Simulation summary

- InGaAlAs3 (P3m1): SevenNet-0 (machine-learned potential) G_Hill 22.05 GPa, aggregate Young's modulus Y (VRH) 58.07 GPa, C11 86.33 GPa, C12 38.24 GPa, C13 33.01 GPa, C33 94.63 GPa